Computed values

crystal & symmetry & case & method & result \\
\hline
Al2AsSb & I-42d & - & HSE06 & energy of formation -0.4 eV per atom \\
Ba$_5$Te$_3$SSe & No. 8 & strained +3.6% in shear between [001] and [010] & LDA & calculated smallest direct gap 1.778 eV \\
Cd$_3$HgS$_2$Te$_2$ & No. 156 & - & N12 & lowest optical phonon at the zone centre (negative if imaginary) 20.68 cm⁻¹ \\
cadmium carbodiimide & No. 166 & +3% isotropic strain within the (11$\bar{2}$0) plane & HSE06+BSE & binding energy of the lowest direct exciton 0.413 eV; refractive index at 589 nm with excitons 2.170 \\
C11b Cr$_2$Al & No. 139 & +1% [100] uniaxial strain & HSE12 & lowest optical phonon at the zone centre (negative if imaginary) 269.6 cm⁻¹ \\
MoPt & P-6m2 & - & HSE06 & density of states within about 0.2 eV of the Fermi level 0.611 states/eV per atom; mean Fermi velocity 6.670 10⁵ m/s \\
Ca$_2$HgZn$_3$O$_6$ & No. 156 & - & r2SCAN & mean electron mass 0.22 electron masses \\
TaWIr$_6$ & No. 187 & - & r2SCAN & volume 15 Å³ per atom \\